Calculated properties

YIr2Ga3 (space group Cmcm) by r2SCAN → average net Bader charge per Y atom 1.74 e, average net Bader charge per Ir atom -1.28 e, average net Bader charge per Ga atom 0.27 e
NiPdGaF6 (space group C2/c) by r²SCAN+U → average net Bader charge per Ni atom 1.49 e, average net Bader charge per Pd atom 0.81 e, average net Bader charge per Ga atom 2.19 e, average net Bader charge per F atom -0.75 e
hexagonal Ce2Ni7 by r2SCAN → average net Bader charge per Ce atom 1.28 e, average net Bader charge per Ni atom -0.36 e
BaBi7Ti6O24 (space group P1, #1) by r2SCAN → average net Bader charge per Ba atom 1.59 e, average net Bader charge per Bi atom 2.01 e, average net Bader charge per Ti atom 2.30 e, average net Bader charge per O atom -1.23 e
Ca2WO5 (space group C2, #5) by r2SCAN → average net Bader charge per Ca atom 1.61 e, average net Bader charge per W atom 3.08 e, average net Bader charge per O atom -1.26 e
Ba3AgN (space group P63/mmc) by r²SCAN+rVV10 → average net Bader charge per Ba atom 1.11 e, average net Bader charge per Ag atom -1.55 e, average net Bader charge per N atom -1.77 e
Mg5Zn2Ga5 (space group C2/m, #12) by r2SCAN → average net Bader charge per Mg atom 1.53 e, average net Bader charge per Zn atom -0.74 e, average net Bader charge per Ga atom -1.24 e
MgVRuRh (space group F-43m, #216) by r2SCAN → average net Bader charge per Mg atom 1.59 e, average net Bader charge per V atom 1.15 e, average net Bader charge per Ru atom -1.29 e, average net Bader charge per Rh atom -1.45 e
K3EuV2O8 (space group P2_1/m, #11) by r2SCAN → average net Bader charge per K atom 0.86 e, average net Bader charge per Eu atom 2.17 e, average net Bader charge per V atom 2.22 e, average net Bader charge per O atom -1.15 e
silver thioarsenate (space group P-43n, #218) by r2SCAN → average net Bader charge per Ag atom 0.47 e, average net Bader charge per As atom 1.16 e, average net Bader charge per S atom -0.64 e
MnGeF6 (space group P2_1/c, #14) by r²SCAN+U → average net Bader charge per Mn atom 1.71 e, average net Bader charge per Ge atom 2.83 e, average net Bader charge per F atom -0.76 e
WMo3Te4Se4 (space group P3m1, #156) by r²SCAN+rVV10 → average net Bader charge per W atom 0.69 e, average net Bader charge per Mo atom 0.94 e, average net Bader charge per Te atom -0.32 e, average net Bader charge per Se atom -0.56 e
Pd2PtAgB (space group P4/mmm, #123) by r2SCAN → average net Bader charge per Pd atom -0.02 e, average net Bader charge per Pt atom -0.37 e, average net Bader charge per Ag atom 0.22 e, average net Bader charge per B atom 0.19 e
TlAc4I5 (space group C2/m) by r²SCAN+rVV10 → average net Bader charge per Tl atom -2.40 e, average net Bader charge per Ac atom 1.64 e, average net Bader charge per I atom -0.83 e
TiPd6Zn5 (space group P2/m, #10) by r2SCAN → average net Bader charge per Ti atom 1.52 e, average net Bader charge per Pd atom -0.59 e, average net Bader charge per Zn atom 0.41 e
LaCuSi (space group P-6m2) by r2SCAN → average net Bader charge per La atom 1.53 e, average net Bader charge per Cu atom -0.56 e, average net Bader charge per Si atom -0.97 e